Compound & Symmetry & System & Method & Remark & Result \\
\hline
BaIrRhO$_6$ & P312 & - & PBEsol+DMFT & - & largest lasting moment of a d shell in the paramagnet 0.049 μB; largest instantaneous moment of a d shell 1.281 μB; mass enhancement of the quasiparticles 1.011 \\
Ni2Co7 & Immm & -1% biaxial strain in the (100) plane & DFT-PBEsol & - & longest distance from Co to its first shell of neighbours 2.462 Å; strain normal to the (100) plane 0.681 % \\
MnPt3Ni4 & P4/mmm & +0.5% biaxial strain in the (001) plane & DFT-HSE06 & not the ground state & calculated band gap 0.00 eV \\
Sc$_5$BiSe$_4$ & Immm & (001)-plane biaxial strain: -1% & DFT-HSE06 & - & density of states within about 0.2 eV of the Fermi level 0.464 states/eV per atom \\
Ca2ScRuO6 & C2/m & on the lattice of Sr2ScRuO6 & PBEsol+DMFT & - & largest lasting moment of a d shell in the paramagnet 2.383 μB; largest instantaneous moment of a d shell 2.694 μB \\
Pb$_5$Se$_4$Te & Immm & - & PET-OMat-S (machine-learned potential) & - & shear modulus (Hill average) 20.86 GPa; Young's modulus (Hill average) 53.81 GPa; Poisson's ratio (Hill average) 0.290; longitudinal speed of sound in a polycrystal 2.987 km/s; transverse speed of sound in a polycrystal 1.625 km/s; elastic Debye temperature 171.6 K \\
Bi2O2Te & I4/mmm & - & DFT-PBEsol & - & bulk modulus 80 GPa \\
Mo3AlC2 & P63/mmc & - & AM05 & doubtful: it includes the strain energy of another functional's geometry & formation energy -0.09 eV per atom \\
Ti$_2$VMoSe$_8$ & Cm & - & rVV10 & - & net magnetic moment 0.09 μB per atom \\
Ti$_3$Al$_3$CN$_5$ & P3m1 & - & MACE-MPA-0 (machine-learned potential) & - & bulk modulus 230 GPa \\
MnPd4Cu3Ni & Fmm2 & at 4 GPa & DFT-PBEsol & - & density of states within about 0.2 eV of the Fermi level 0.639 states/eV per atom; spin polarisation near the Fermi level -3.28 %; largest spin moment on one atom 3.516 μB \\
Co$_5$Ga & Cmmm & in the ferromagnetic phase & MS0 & - & density of states within about 0.4 eV of the Fermi level 0.610 states/eV per atom; spin polarisation near the Fermi level -11.52 %; largest spin moment on one atom 1.561 μB \\